At the DFT (PBEsol) level, NbZr2CN2 in I4mm shows a lowest optical phonon at the zone centre (negative if imaginary) of 163.0 cm⁻¹.

At the r²SCAN+D3(BJ)-ATM level, Hf3SnO8 in I-42m shows a lowest optical phonon at the zone centre (negative if imaginary) of 42.92 cm⁻¹, a mean electronic relative permittivity of 4.671, a long-wavelength refractive index (mean over directions) of 2.161 and a birefringence (extraordinary less ordinary index) of -0.093.

According to hybrid DFT (HSE06), ScPd4ZnGa2 in P4/mmm has a lowest optical phonon at the zone centre (negative if imaginary) of 74.79 cm⁻¹.

According to optB88-vdW, orthorhombic HSF in P2_12_12_1 (remark: doubtful: it relaxed to a cell whose proportions differ from the given one's by over 8%) has a lowest optical phonon at the zone centre (negative if imaginary) of 47.84 cm⁻¹.

According to DFT (r2SCAN), rhombohedral Pb5C2Ge3 in R3m (pressure: 4 GPa) has a lowest optical phonon at the zone centre (negative if imaginary) of 21.91 cm⁻¹.

At the PET-OMat-S (machine-learned potential) level, orthorhombic WRuIr2 in Amm2 shows a lowest optical phonon at the zone centre (negative if imaginary) of 95.80 cm⁻¹.

According to SevenNet-0 (machine-learned potential), tetragonal Co2IrZn in P4/mmm has a lowest optical phonon at the zone centre (negative if imaginary) of 85.51 cm⁻¹.

According to r²SCAN+D3(BJ), monoclinic Mo3S2SeTe3 in Cm (pressure: 2 GPa) has a lowest optical phonon at the zone centre (negative if imaginary) of 83.87 cm⁻¹.

At the SevenNet-l3i5 (machine-learned potential) level, trigonal Co2AgAl in P3m1 (-1% uniaxial deformation along [1-100]) shows a lowest optical phonon at the zone centre (negative if imaginary) of 57.02 cm⁻¹.

At the DFT (LDA) level, trigonal SrGe2Se3 in P-3m1 shows a lowest optical phonon at the zone centre (negative if imaginary) of 11.73 cm⁻¹.

At the SevenNet-l3i5 (machine-learned potential) level, monoclinic Cu2CdSiSeTe3 in Cm shows a lowest optical phonon at the zone centre (negative if imaginary) of 44.49 cm⁻¹.

According to DFT (r2SCAN), W2GaC in R3m (+2.4% biaxial strain in the (0001) plane) has a lowest optical phonon at the zone centre (negative if imaginary) of 113.7 cm⁻¹.

At the PET-OMat-S (machine-learned potential) level, Ga3AlN2As2 in P3m1 shows a lowest optical phonon at the zone centre (negative if imaginary) of 48.24 cm⁻¹.

According to r²SCAN+D3(BJ), PSeCl in P3m1 (on the lattice of AsSeCl) has a lowest optical phonon at the zone centre (negative if imaginary) of -26.23 cm⁻¹.

According to DFT (PBEsol), monoclinic ordered Ga0.25Al0.75P0.25As0.75 in Cm ((010) plane strained biaxially by -1.5%, remaining dimensions unchanged) has a lowest optical phonon at the zone centre (negative if imaginary) of 63.43 cm⁻¹, a mean electronic relative permittivity of 9.818 and a long-wavelength refractive index (mean over directions) of 3.133.

According to DFT (PBEsol), trigonal AgCuF6 in P312 has a lowest optical phonon at the zone centre (negative if imaginary) of 132.5 cm⁻¹.

According to DFT (r2SCAN), spinel cadmium gallium oxide in Fd-3m has a lowest optical phonon at the zone centre (negative if imaginary) of 132.9 cm⁻¹, a mean electronic relative permittivity of 4.108, a long-wavelength refractive index (mean over directions) of 2.027 and a birefringence (extraordinary less ordinary index) of 0.000.

According to DFT (PBEsol), tetragonal ordered NbNiSi0.25Ge0.75 in I4mm has a lowest optical phonon at the zone centre (negative if imaginary) of 110.3 cm⁻¹.

At the hybrid DFT (HSE06) level, trigonal Sc6O in P-31m (-3% uniaxial deformation along [0001]) shows a lowest optical phonon at the zone centre (negative if imaginary) of 153.9 cm⁻¹.

At the DFT (PBEsol) level, cubic Cu7Si in Fm-3m (+1% uniaxial deformation along [110]) shows a lowest optical phonon at the zone centre (negative if imaginary) of 82.95 cm⁻¹.

At the GFN1-xTB (tight binding) level, Ga4As3Sb in P3m1 shows a lowest optical phonon at the zone centre (negative if imaginary) of 27.34 cm⁻¹.

According to DFT (r2SCAN), cubic ordered Al0.25In0.75N in P-43m (fixed ScIn3N4 cell) has a lowest optical phonon at the zone centre (negative if imaginary) of 123.2 cm⁻¹.

According to DFT (PBEsol), rhombohedral KMg2Cd2P3 in R-3m (fixed KMg2Cd2As3 cell) has a lowest optical phonon at the zone centre (negative if imaginary) of 47.13 cm⁻¹.

According to PET-MAD-S 1.6 (machine-learned potential), tetragonal ordered In0.25Ga0.5Al0.25Sb in I-4 (+1% uniaxial deformation along [110]) has a lowest optical phonon at the zone centre (negative if imaginary) of 52.54 cm⁻¹.

According to DFT (r2SCAN), post-perovskite magnesium metagermanate in Cmcm (+1% biaxial strain parallel to (010)) has a lowest optical phonon at the zone centre (negative if imaginary) of 116.6 cm⁻¹, a mean electronic relative permittivity of 3.688 and a long-wavelength refractive index (mean over directions) of 1.921. As measured, unstrained MgGeO3 (phase not stated) has a refractive index of 1.759 (at 589 nm, greatest principal value).

At the DFT (PBEsol) level, trigonal BaTiNb2O8 in P-3m1 shows a lowest optical phonon at the zone centre (negative if imaginary) of -38.17 cm⁻¹, a mean electronic relative permittivity of 4.228, a long-wavelength refractive index (mean over directions) of 2.056 and a birefringence (extraordinary less ordinary index) of -0.074.

At the PET-OMat-S (machine-learned potential) level, cubic ScNiAs in F-43m shows a lowest optical phonon at the zone centre (negative if imaginary) of 205.2 cm⁻¹, a mean lattice thermal conductivity at 300 K of 14.02 W/(m K) and a mean lattice thermal conductivity at 300 K with a single isotope of each element of 14.45 W/(m K).

According to DFT (PBEsol), C11b Ti2Pd (-1.5% biaxial strain parallel to (100)) has a lowest optical phonon at the zone centre (negative if imaginary) of 160.0 cm⁻¹.

At the DFT (r2SCAN) level, monoclinic ordered Mg0.25Hg0.75S0.5Te0.5 in Pm shows a lowest optical phonon at the zone centre (negative if imaginary) of 12.44 cm⁻¹.

At the DFT (r2SCAN) level, Ga3AlN2Sb2 in Cm shows a lowest optical phonon at the zone centre (negative if imaginary) of 55.11 cm⁻¹.

At the PET-OMAD-S (machine-learned potential) level, tetragonal MoRh6Sn in P4/mmm shows a lowest optical phonon at the zone centre (negative if imaginary) of 124.3 cm⁻¹.

According to DFT (PBEsol), PtIr3Ge2Si2 in Amm2 has a lowest optical phonon at the zone centre (negative if imaginary) of 52.37 cm⁻¹.